Simulation summary

crystal	space group	system	method	remark	result
Ti$_{3}$S$_{5}$Te	No. 156	neutral vacancy on the sulfur sublattice (site 5 of 5), 36-atom supercell	r²SCAN+D3(BJ)	-	near-Fermi-level density of states (DOS, window half-width ≈ 0.4 eV) 0.504 states/eV per atom
RbMnVCl6	P312	(11-20) surface, 9.5 Å film	SevenNet-l3i5 (machine-learned potential)	doubtful: the cells may differ in a second way, such as a distortion that only some of them made, so their differences needn't come from the stated change	surface energy γ 0.15 J m⁻²
MnCo2Al	Fm-3m	Zn substituting for Co, 1 in 16	PBEsol+DMFT	-	largest local d moment surviving at long times in the paramagnet 3.198 μB; largest unscreened (instantaneous) d-shell local moment 3.428 μB
Ba$_{3}$CaRu$_{2}$O$_{9}$	No. 194	neutral calcium self-interstitial, 30-atom supercell	r²SCAN	not the ground state; doubtful: a missing or small moment may come from starting with too little spin, or none	net spin magnetic moment per cell 6 μB; maximum spin magnetic moment on a single atom 1.226 μB
ZrWCoSi$_{2}$(100) slab	No. 119	d$_{slab}$ = 5.6 Å	PBEsol	-	average nearest-neighbor distance 2.436 Å; separation of the film's two opposite outermost atomic planes 4.292 Å; smallest interatomic separation 2.261 Å
MgLa$_{2}$IrO$_{6}$(010) slab	No. 14	d$_{slab}$ = 5.6 Å	r²SCAN	-	total magnetic moment per atom 0.10 Bohr magnetons per atom
AgRhF$_{5}$	No. 15	-	r²SCAN	-	a-axis lattice constant 7.659 Å; length of lattice vector b 7.726 Å; c-axis lattice parameter 7.383 Å
Rh$_{14}$CuAl	No. 123	neutral antisite copper on the rhodium sublattice (site 2 of 5), 32-atom cell, chemical potentials of the pure elements	MACE-MPA-0 (machine-learned potential)	-	E$_{form}$ 0.53 eV
MgSnPAs(010) slab	No. 9	d$_{slab}$ = 12.7 Å	optPBE-vdW	-	E$_{vac}$ − E$_{CBM}$ 4.44 eV
ScPdGa(11-20) slab	No. 187	d$_{slab}$ = 8.7 Å	PBEsol	-	work function φ 4.30 eV
ordered Ta$_{1.5}$Nb$_{1.5}$Pt	No. 155	-	r²SCAN	-	volume 17.3 A^3/atom
Ca$_{2}$MgNi$_{2}$(100) slab	No. 71	d$_{slab}$ = 10.3 Å	vdW-DF-cx	doubtful	near-Fermi-level density of states (DOS, window half-width ≈ 0.2 eV) 0.518 states/eV per atom
MnCoGe	P-62m	(10-10) surface, 21.0 Å film	HSE06	-	total magnetic moment per atom 1.59 Bohr magnetons per atom
YAgPd$_{4}$Bi$_{2}$	No. 123	-	MS0	-	near-Fermi-level density of states (DOS, window half-width ≈ 0.4 eV) 0.470 states/eV per atom
LiLuTe$_{2}$(11-20) slab	No. 164	d$_{slab}$ = 4.2 Å	PBEsol	-	ionization energy 5.72 eV
Mg2Zn2Al	-	(100) film, about 13 Å thick (on the ordered crystal's own axes), with In for the outermost Mg	HISS	-	theoretical VBM–CBM gap 0.00 eV